{"formula": "gaseous VEtCl3", "case": "name: trichloro(ethyl)vanadium", "xc": "binary-encounter-Bethe (BEB) theory on G0W0 levels//ωB97X-D3(BJ)", "remark": "not checked against measurements", "total electron-impact ionization cross section Q_ion(10 eV) [Å²]": 0.0228, "total electron-impact ionization cross section Q_ion(12 eV) [Å²]": 0.262, "total electron-impact ionization cross section Q_ion(15 eV) [Å²]": 2.56, "total electron-impact ionization cross section Q_ion(20 eV) [Å²]": 7.24, "total electron-impact ionization cross section Q_ion(30 eV) [Å²]": 13.6, "total electron-impact ionization cross section Q_ion(50 eV) [Å²]": 18.6}
{"formula": "gas-phase dissociation AlMe3(PMe3) → AlMe2(PMe3) + CH3", "xc": "CCSD(T)//ωB97X-D3(BJ)", "remark": "not checked against measurements", "ΔE_diss(0 K) [eV]": 3.55}
{"formula": "rupture of the Si–N linkage of Si(NHSiH3)2(NH2)-NH2, a molecular model of silicon nitride, by HF together with HCl in aqueous medium", "case": "3 further explicit waters, etchant at 1 mol/L, its parts already together, associative path", "xc": "LC-ωPBE-D3(BJ)/SMD//B3LYP-D4", "remark": "this method missed its lab check; the change with temperature is unreliable; ωB97M-V's Si-N barriers are far below those from measured etch rates", "log10 of the reaction rate per bond in 1/s from the Eyring equation at 80 °C with the preassociated etchant complex at 1 M": 4.1}
{"formula": "monoclinic ZrO2", "case": "C_O-C_O associate, charge +1, spin 1/2, on the O site with 3 Zr at a mean 2.09 Å and the O site with 3 Zr at a mean 2.09 Å, about C1 symmetry, nucleus: O with 4 Zr at 2.13 to 2.34 Å, 2.74 Å from the atom with the most spin", "xc": "HSE06", "smallest-magnitude principal value of the ¹⁷O hyperfine tensor [MHz]": -3.28, "intermediate-magnitude principal value of the ¹⁷O hyperfine tensor [MHz]": -3.31, "¹⁷O principal hyperfine coupling constant (largest in magnitude) [MHz]": -9.09, "core contribution to the ¹⁷O Fermi contact term [MHz]": 1.26}
{"formula": "breaking of the Ta-O bond in a cluster model of Ta2O5, TaO(OH)2-OTaO(OH)2, on reaction with H3PO4 in the aqueous phase", "case": "2 further explicit waters, etchant at 1 mol/L, a path on which the metal first binds the new group", "xc": "ωB97M-V/SMD//B3LYP-D4", "remark": "this method missed its lab check; includes the metal's uptake of water; the metal may hold too few waters; forms with a further bridge, which can be much lower, were left out", "product-complex free energy at 25 °C, referenced to the free reactants [kJ/mol]": -65.0}
{"formula": "an N dangling bond (backed by two Ga and one Al) with added H near the interface of Si3N4 on the polar faces of Al0.25Ga0.75N", "case": "1.1 Å into the Al0.25Ga0.75N from interface 2, the N face, (000-1), of Al0.25Ga0.75N against Si3N4", "xc": "r²SCAN", "remark": "one site in one model; a lower structure may be missing; not checked against measurements", "binding energy Eb referenced to an isolated H atom, positive for a bound state, with the defect charge unchanged at 0 [eV]": 4.81, "energy released on binding a free H atom when EF lies at the top of the Al0.25Ga0.75N valence band [eV]": 4.81, "energy released on binding a free H atom with the Fermi level in the middle of the Al0.25Ga0.75N band gap [eV]": 4.44, "E_bind(H) (isolated-atom reference, exothermic positive, EF = E_CBM of Al0.25Ga0.75N) [eV]": 2.99}
{"formula": "solid Os(C9H12)(C6H10)(CO) (C9H12 has SMILES C1=CC2CC=CC(C1)C2, C6H10 has SMILES C=C(C)C(=C)C)", "case": "molecular crystal, space group P-1, 2 formula units per primitive cell, hypothetical packing copied from the Ru analogue", "xc": "rev-vdW-DF2", "remark": "this method missed its lab check on differences between like compounds; melting and decomposition are ignored; this method overstates metal-organics' vapor pressures, on average over tenfold; this functional's sublimation energies depend on the pseudopotentials", "log10 of the vapor pressure in Pa at 25 °C": -2.8, "log10 of the vapor pressure in Pa at 75 °C": -0.1, "log10 of the vapor pressure in Pa at 125 °C": 1.9, "log10 of the vapor pressure in Pa at 175 °C": 3.5, "subl. temp. (VP = 1 mmHg) [K]": 403}
{"formula": "LiF(100)", "case": "ligand transfer F* + SiI(CH3)3 → I* + SiF(CH3)3, which hands I to a top Li atom (originally bonded to 5 F), 1.18 nm² cell", "xc": "transition-state theory on HSE06-D3(BJ)//r²SCAN+rVV10", "remark": "r2SCAN+rVV10 missed its lab check on barriers; the products lie above the transition state", "log10(k/s⁻¹) from the adsorbed state at 150 °C": -3.1, "log10(k/s⁻¹) from the adsorbed state at 250 °C": -0.1, "log10(k/s⁻¹) from the adsorbed state at 350 °C": 1.9}